Calculated properties

* tetragonal Cu-Ni-Co compound Cu$_{2}$NiCo [P4/mmm, no. 123]: hybrid DFT (HSE06) bulk elastic modulus 132 GPa